Fm-3m Na2Te(111) on F-43m GaSb(110), fit 3
functional: r2SCAN+rVV10 with HSE06 band edges
valence band discontinuity ΔE_v (positive if higher in Na2Te): -0.121 eV
conduction band discontinuity ΔE_c (positive if higher in Na2Te): 1.98 eV

Pm-3m Ca3PN(100) on Pm-3m BaZrO3(100)
functional: r2SCAN+rVV10 with HSE06 band edges
valence band discontinuity ΔE_v (positive if higher in Ca3PN): 3.61 eV
conduction band discontinuity ΔE_c (positive if higher in Ca3PN): 0.546 eV

silicon(110)/Th3Sb4(110) heterointerface
functional: r2SCAN+rVV10 with HSE06 band edges
valence band discontinuity ΔE_v (positive if higher in Si): -0.254 eV
conduction band discontinuity ΔE_c (positive if higher in Si): 0.727 eV

copper indium diselenide (101)/magnesium fluoride (110) heterointerface
functional: r2SCAN+rVV10 with HSE06 band edges
valence band discontinuity ΔE_v (positive if higher in CuInSe2): 6.16 eV
conduction band discontinuity ΔE_c (positive if higher in CuInSe2): -2.73 eV

Ba2ZnN2(001)/tin dioxide (110) heterointerface, coincidence cell 2
functional: r2SCAN+rVV10 with HSE06 band edges
valence band discontinuity ΔE_v (positive if higher in Ba2ZnN2): 3.23 eV
conduction band discontinuity ΔE_c (positive if higher in Ba2ZnN2): 1.56 eV

hafnium trisulfide (001)/cuprous oxide (110) heterointerface
functional: r2SCAN+rVV10 with HSE06 band edges
valence band discontinuity ΔE_v (positive if higher in HfS3): -0.0932 eV
conduction band discontinuity ΔE_c (positive if higher in HfS3): -0.107 eV

Fm-3m LaP(100) on Fd-3m ZnGa2O4(100)
functional: r2SCAN+rVV10 with HSE06 band edges
valence band discontinuity ΔE_v (positive if higher in LaP): 4.02 eV
conduction band discontinuity ΔE_c (positive if higher in LaP): -0.330 eV

tin disulfide (0001)/silicon(100) heterointerface, coincidence cell 2
functional: r2SCAN+rVV10 with HSE06 band edges
valence band discontinuity ΔE_v (positive if higher in SnS2): -0.719 eV
conduction band discontinuity ΔE_c (positive if higher in SnS2): 0.449 eV

rhombohedral gallium oxide (01-12)/CsCuO(100) heterointerface
functional: r2SCAN+rVV10 with HSE06 band edges
valence band discontinuity ΔE_v (positive if higher in Ga2O3): -3.14 eV
conduction band discontinuity ΔE_c (positive if higher in Ga2O3): -0.690 eV

strontium germanate (10-1)/hexagonal cadmium selenide (11-20) heterointerface, coincidence cell 2
functional: r2SCAN+rVV10 with HSE06 band edges
valence band discontinuity ΔE_v (positive if higher in SrGeO3): -2.63 eV
conduction band discontinuity ΔE_c (positive if higher in SrGeO3): 1.19 eV

strontium disulfide (112)/indium phosphide (110) heterointerface
functional: r2SCAN+rVV10 with HSE06 band edges
valence band discontinuity ΔE_v (positive if higher in SrS2): 0.173 eV
conduction band discontinuity ΔE_c (positive if higher in SrS2): 1.17 eV

I-42d AgGaTe2(103) on C2/m Ga2O3(100)
functional: r2SCAN+rVV10 with HSE06 band edges
valence band discontinuity ΔE_v (positive if higher in AgGaTe2): 2.65 eV
conduction band discontinuity ΔE_c (positive if higher in AgGaTe2): -0.462 eV

Cmcm MgTi2O5(023) on Cmcm Ta3N5(023)
functional: r2SCAN+rVV10 with HSE06 band edges
valence band discontinuity ΔE_v (positive if higher in MgTi2O5): -1.91 eV
conduction band discontinuity ΔE_c (positive if higher in MgTi2O5): 0.301 eV

cesium peroxide (010)/aluminum antimonide (110) heterointerface
functional: r2SCAN+rVV10 with HSE06 band edges
valence band discontinuity ΔE_v (positive if higher in CsO): 0.0828 eV
conduction band discontinuity ΔE_c (positive if higher in CsO): 1.76 eV

lanthanum ferrite (001)/silicon(110) heterointerface, coincidence cell 2
functional: r2SCAN+rVV10 with HSE06 band edges
valence band discontinuity ΔE_v (positive if higher in LaFeO3): -2.49 eV
conduction band discontinuity ΔE_c (positive if higher in LaFeO3): 0.0556 eV

BaMg2Bi2(0001)/tetragonal barium titanate (100) heterointerface
functional: r2SCAN+rVV10 with HSE06 band edges
valence band discontinuity ΔE_v (positive if higher in BaMg2Bi2): 3.68 eV
conduction band discontinuity ΔE_c (positive if higher in BaMg2Bi2): 0.967 eV

C2/m HgCdO2(11-1) on P2/c InNbO4(11-1)
functional: r2SCAN+rVV10 with HSE06 band edges
valence band discontinuity ΔE_v (positive if higher in HgCdO2): 0.862 eV
conduction band discontinuity ΔE_c (positive if higher in HgCdO2): -2.16 eV

sodium magnesium fluoride (001)/CaMg2Bi2(10-11) heterointerface
functional: r2SCAN+rVV10 with HSE06 band edges
valence band discontinuity ΔE_v (positive if higher in NaMgF3): -7.96 eV
conduction band discontinuity ΔE_c (positive if higher in NaMgF3): 1.08 eV

P63/mmc WS2(0001) on P63mc Al4SiC4(10-10)
functional: r2SCAN+rVV10 with HSE06 band edges
valence band discontinuity ΔE_v (positive if higher in WS2): 0.314 eV
conduction band discontinuity ΔE_c (positive if higher in WS2): -0.114 eV

lithium fluoride (100)/silicon(110) heterointerface, coincidence cell 4
functional: r2SCAN+rVV10 with HSE06 band edges
valence band discontinuity ΔE_v (positive if higher in LiF): -5.67 eV
conduction band discontinuity ΔE_c (positive if higher in LiF): 5.06 eV

zinc selenide (110)/strontium fluoride (110) heterointerface
functional: r2SCAN+rVV10 with HSE06 band edges
valence band discontinuity ΔE_v (positive if higher in ZnSe): 4.31 eV
conduction band discontinuity ΔE_c (positive if higher in ZnSe): -2.42 eV

magnesium telluride (10-10)/tin dioxide (101) heterointerface, coincidence cell 2
functional: r2SCAN+rVV10 with HSE06 band edges
valence band discontinuity ΔE_v (positive if higher in MgTe): 2.22 eV
conduction band discontinuity ΔE_c (positive if higher in MgTe): 2.48 eV

zinc telluride (110)/KSmS2(10-14) heterointerface
functional: r2SCAN+rVV10 with HSE06 band edges
remark: 4f levels left out
valence band discontinuity ΔE_v (positive if higher in ZnTe): 1.14 eV
conduction band discontinuity ΔE_c (positive if higher in ZnTe): 0.0805 eV

I41/amd CaCrO4(101) on P63/mmc MoSe2(0001)
functional: r2SCAN+rVV10 with HSE06 band edges
valence band discontinuity ΔE_v (positive if higher in CaCrO4): -1.46 eV
conduction band discontinuity ΔE_c (positive if higher in CaCrO4): 0.697 eV

silicon disulfide (110)/cuprous chromite (11-20) heterointerface
functional: r2SCAN+rVV10 with HSE06 band edges
valence band discontinuity ΔE_v (positive if higher in SiS2): -1.91 eV
conduction band discontinuity ΔE_c (positive if higher in SiS2): -1.29 eV

CaIn2P2(0001)/indium phosphide (111)B heterointerface, coincidence cell 2
functional: r2SCAN+rVV10 with HSE06 band edges
valence band discontinuity ΔE_v (positive if higher in CaIn2P2): 0.590 eV
conduction band discontinuity ΔE_c (positive if higher in CaIn2P2): 0.349 eV

Ba4Ta2O9(10-12)/titanium dioxide (110) [P42/mnm] heterointerface
functional: r2SCAN+rVV10 with HSE06 band edges
valence band discontinuity ΔE_v (positive if higher in Ba4Ta2O9): 0.507 eV
conduction band discontinuity ΔE_c (positive if higher in Ba4Ta2O9): 2.73 eV

zinc tin arsenide (110)/thallium antimony telluride (10-11) heterointerface
functional: r2SCAN+rVV10 with HSE06 band edges
valence band discontinuity ΔE_v (positive if higher in ZnSnAs2): -0.224 eV
conduction band discontinuity ΔE_c (positive if higher in ZnSnAs2): 0.309 eV

R-3m AgInO2(01-12) on Fm-3m PbS(100)
functional: r2SCAN+rVV10 with HSE06 band edges
valence band discontinuity ΔE_v (positive if higher in AgInO2): -1.37 eV
conduction band discontinuity ΔE_c (positive if higher in AgInO2): -0.196 eV

Fm-3m TmN(100) on I-42d AgInTe2(001)
functional: r2SCAN+rVV10 with HSE06 band edges
remark: 4f levels left out
valence band discontinuity ΔE_v (positive if higher in TmN): -0.119 eV
conduction band discontinuity ΔE_c (positive if higher in TmN): 0.0192 eV

lanthanum yttrium oxide (001)/lanthanum fluoride selenide (10-10) heterointerface
functional: r2SCAN+rVV10 with HSE06 band edges
valence band discontinuity ΔE_v (positive if higher in LaYO3): -0.953 eV
conduction band discontinuity ΔE_c (positive if higher in LaYO3): 2.96 eV

P21/c As2Se3(010) on Fd-3m La2Zr2O7(110)
functional: r2SCAN+rVV10 with HSE06 band edges
valence band discontinuity ΔE_v (positive if higher in As2Se3): 1.28 eV
conduction band discontinuity ΔE_c (positive if higher in As2Se3): -2.30 eV